{"compound": "WB₂", "space_group": "R3̄m, no. 166", "system": "spin-orbit: if heavy", "method": "the bands' velocities (r2SCAN, with PBEsol's spin-orbit correction)", "intraband plasma energy at the r2SCAN level [eV]": 3.58}
{"compound": "NaNb3O5F6", "space_group": "P6322", "method": "r2SCANh", "magnetic moment per atom [Bohr magnetons per atom]": 0.0}